Computed values

According to r2SCAN+rVV10, NiSi2Sb [P3m1] has a volume of 19.0 Å³/atom.